Computed values

DFT-r2SCAN run on Tl2CoI4 (I-42m) finished: net moment = 0.43 μB/atom
DFT-PBE run on Ti2CO (R-3m) finished: net moment = 0.00 μB/atom